Computed values

crystal & symmetry & functional & result \\
\hline
C5H9N2O8Sm & C2221 & r2SCAN+rVV10 & m*h,∥c 4.3 m₀; hole mass along the b-axis 16 m₀; m*h,a 16 m₀ \\
BaMgBiI & R-3m & r2SCAN+rVV10 & effective mass of holes in the a–b plane 0.75 m₀ \\
Rb2Rh2USe6 & C2/m & r2SCAN+rVV10 & hole mass along the b-axis 28 m₀; effective mass of holes at an angle of 18° to [101] 40 m₀ \\
C23H16 & P-1 & r2SCAN+rVV10 & hole effective mass at 22° from the c* axis 3.7 m₀; effective mass of holes at an angle of 16° to [1−10] 5.0 m₀; effective mass of holes at an angle of 22° to [110] 28 m₀ \\